Task: estimate the r2SCAN with spin–orbit coupling result for conduction electrons in tetragonal Na2La2Ti3O10 (space group I4/mmm).
Answer: highest power factor over relaxation time (300 K) 4.1 ×10¹⁰ W/(m K² s), highest power factor over relaxation time (600 K) 8.4 ×10¹⁰ W/(m K² s) and highest power factor over relaxation time (900 K) 15 ×10¹⁰ W/(m K² s)

Task: estimate the DFT-r2SCAN result for hexagonal BaPd3Ag2 (space group P6/mmm).
Answer: resistivity rise at 300 K 0.34 % per K, resistivity at 77 K 3.2 μΩ cm, resistivity of 8nm wire along best of three axes at 300 K 37 μΩ cm, current weighted mean free path at 300 K 19 nm, Drude lifetime at 300 K 24 fs and electronic thermal conductivity by Wiedemann Franz at 300 K 50 W/(m K)

Task: estimate the DFT-r2SCAN result for Ba5Si8O21 (space group C2/c) (remark: has imaginary modes; without LO-TO splitting).
Answer: top optical phonon 1188 cm-1

Q: What does DFT-r2SCAN give for half-Heusler ZrNiSn (space group F-43m) (at 300 K)?
A: The frequency below which heat is carried (50%) is 91 cm-1 and the frequency below which heat is carried (90%) is 173 cm-1.

Q: What does DFT-r2SCAN give for monoclinic CaMgGe2O6 (space group C2/c)?
A: The rms displacement at 298 K (Ge, a) is 0.062 Å, the rms displacement at 298 K (Ge, b) is 0.068 Å, the rms displacement at 298 K (Ge, c) is 0.066 Å, the rms displacement at 298 K (O, a) is 0.081 Å, the rms displacement at 298 K (O, b) is 0.087 Å and the rms displacement at 298 K (O, c) is 0.083 Å.

Q: What does DFT-r2SCAN give for orthorhombic Sr2CuRhO5 (space group Cmc21)?
A: The vibrational free energy (50 K) is 55 meV/atom, the vibrational free energy (100 K) is 53 meV/atom, the vibrational free energy (200 K) is 42 meV/atom, the vibrational free energy (298 K) is 22 meV/atom, the vibrational free energy (600 K) is -77 meV/atom and the vibrational free energy (1000 K) is -264 meV/atom.

Q: What does r2SCAN+U and HSE06 give for NiGa2GeO6 (space group C2/c)?
A: The highest polar longitudinal frequency is 837 cm-1.

Task: estimate the r2SCAN with spin–orbit coupling result for valence-band holes in monoclinic Na5GaGe2 (space group P21/m) (remark: The undoped crystal's own electrons and holes change the coefficient by 10 μV/K or more up to 10¹⁹ per cm³ at 600 K and up to 10²⁰ at 900 K, and the second set's often at heavier doping and lower temperature too. Those values, of which some even have their sign reversed, hang on the gap, and on giving electrons and holes the same relaxation time. r2SCAN usually makes a gap too narrow. HSE06 gives these bands a gap of 0.38 eV).
Answer: highest power factor over relaxation time (with a coefficient of at least 100 microvolt per K, 300 K) 13 ×10¹⁰ W/(m K² s)

Q: What does DFT-r2SCAN give for BaSc2Si3O10 (space group P21/m)?
A: The highest phonon frequency is 1099 cm-1, the highest longitudinal phonon frequency at gamma is 1099 cm-1, the mean phonon frequency is 461 cm-1, the Debye temperature of the mean phonon frequency is 884 K, the widest phonon gap is 106 cm-1 and the zero point energy is 85.7 meV/atom.

Q: What does DFT-r2SCAN give for trigonal GeSi7O16 (space group P3121) (at T = 600 K)?
A: The median free path (heat carriers) is 11 nm, the median speed (heat carriers) is 3.1 km/s and the median lifetime (heat carriers) is 2.8 ps.

Task: estimate the DFT-r2SCAN result for triclinic Hf3ZrO8 (space group P1).
Answer: static permittivity 22.6

Q: What does r2SCAN+rVV10 give for rhombohedral Ba2CuO2Br (space group R-3m)?
A: The rms displacement at 298 K (Br, c) is 0.116 Å and the rms displacement at 298 K (Br, perpendicular to c) is 0.138 Å.

Task: estimate the DFT-r2SCAN result for orthorhombic Zn2AlO2N (space group Cmc21).
Answer: highest polar longitudinal frequency 852 cm-1

Task: estimate the r2SCAN+U result for BiFeSbO6 (space group P312) (at 600 K) (remark: metallic, and in good metals electrons carry most of the heat; the lattice part leaves out scattering by electrons, so may be too high).
Answer: lattice thermal conductivity 2.6 W/(m K), isotopically pure lattice thermal conductivity 2.6 W/(m K), lattice thermal conductivity in 100 nm grains 2.2 W/(m K), lattice thermal diffusivity 0.85 mm²/s, isochoric heat capacity 3.10 MJ/(m³ K) and heat capacity weighted anharmonic linewidth percent of frequency 4.3

Q: What does HSE06 with spin–orbit coupling give for conduction electrons in orthorhombic VO2F (space group Pnma)?
A: The Seebeck coefficient at 600 K (doping 1e+18 per cm³) is -798 μV/K, the Seebeck coefficient at 600 K (doping 1e+19 per cm³) is -600 μV/K, the Seebeck coefficient at 600 K (doping 1e+20 per cm³) is -403 μV/K and the Seebeck coefficient at 600 K (doping 1e+21 per cm³) is -213 μV/K.

Task: estimate the r2SCAN+rVV10 result for In2AlAsSe3 (space group Cm) (at 600 K).
Answer: cubic forces at classical thermal displacements percent of harmonic 26, four phonon percent of heat carrying phonons scattering 28 and tunnelling percent of conductivity 4

Q: What does HSE06 with spin–orbit coupling give for conduction electrons in monoclinic MoO2Br2 (space group Cc)?
A: The Seebeck coefficient at 600 K (doping 1e+18 per cm³) is -667 μV/K, the Seebeck coefficient at 600 K (doping 1e+19 per cm³) is -469 μV/K, the Seebeck coefficient at 600 K (doping 1e+20 per cm³) is -275 μV/K and the Seebeck coefficient at 600 K (doping 1e+21 per cm³) is -134 μV/K.

Q: What does DFT-r2SCAN give for tetragonal Nb2Co2GaSb (space group I-42d)?
A: The static permittivity is 33.8.

Task: estimate the r2SCAN+rVV10 result for Cu2CrS4 (space group P-42m).
Answer: rms displacement at 298 K (Cu, c) 0.142 Å, rms displacement at 298 K (Cu, perpendicular to c) 0.106 Å, rms displacement at 298 K (Cr, c) 0.106 Å, rms displacement at 298 K (Cr, perpendicular to c) 0.081 Å, rms displacement at 298 K (S, c) 0.122 Å and rms displacement at 298 K (S, perpendicular to c) 0.107 Å

Q: What does DFT-r2SCAN give for monoclinic Rb3GaO3 (space group C2/m) (at T = 300 K)?
A: The lattice thermal conductivity (a) is 1.2 W/(m K), the lattice thermal conductivity (b) is 0.78 W/(m K) and the lattice thermal conductivity (c) is 0.98 W/(m K).

Q: What does DFT-r2SCAN give for tetragonal Ba2YCu3O6 (space group P4/mmm)?
A: The cohesive energy is 5.21 eV/atom and the density is 6.13 g/cm³.
As measured, Ba2YCu3O6 (P4/mmm) has a density of 6.19 g/cm³ (tetragonal oxygen-defect perovskite, single crystal, X-ray density from cell, single-crystal X-ray diffraction).

Q: What does r2SCAN+U give for trigonal NiPtF6 (space group P-31c) (at T = 600 K)?
A: The lattice thermal conductivity is 3.9 W/(m K), the isotopically pure lattice thermal conductivity is 4.0 W/(m K), the lattice thermal conductivity in 100 nm grains is 3.2 W/(m K), the lattice thermal diffusivity is 1.2 mm²/s, the isochoric heat capacity is 3.33 MJ/(m³ K) and the heat capacity weighted anharmonic linewidth percent of frequency is 4.4.

Task: estimate the DFT-r2SCAN result for monoclinic Rb6Te2O9 (space group C2/c).
Answer: electronic permittivity 2.65, ionic permittivity 4.88, refractive index 1.63, birefringence 0.022, reflectance below the gap 0.057 and electronic polarisability 30.0 Å³ per formula unit

Task: estimate the r2SCAN+rVV10 result for Ca2Ga2O2Se3 (space group P-3m1) (at 600 K).
Answer: frequency below which heat is carried in 100 nm grains (50%) 69 cm-1 and frequency below which heat is carried in 100 nm grains (90%) 148 cm-1